Calculated properties

compound, space group, theory, remark, result
orthorhombic V2TiTaN4, No. 25, PBEsol, -, resistivity at 300 K 33.7 μΩ cm
tetragonal TaZr2C2N, No. 139, PBEsol, without LO-TO splitting, highest zone-center phonon 580 cm-1